Simulation summary

Calculations on AlKTe$_{2}$ (space group I-42d) with G₀W₀@r2SCAN (with r2SCAN's spin-orbit coupling added) yield a theoretical least direct gap by G0W0 with spin-orbit coupling of 3.47 eV and a theoretical excess of the least direct gap over the band gap by G0W0 with spin-orbit coupling of 0.00 eV.